- scandium aluminum nitride (Sc2AlN3) [R3, #146]: LDA theoretical minimum direct band gap 2.074 eV